With r²SCAN, we obtain for the (100) surface of TiWO5 (Pmn21) (7.6 Å film) a mean nearest-neighbor separation of 1.768 Å, a film thickness measured between the outermost atomic centers of 6.508 Å and a smallest interatomic separation of 1.696 Å. Calculations on a (010)-oriented surface of TaWMo2 (Cmm2) (film thickness 9.1 Å) with EAM (force field) yield a surface energy σ of 2.22 J/m^2.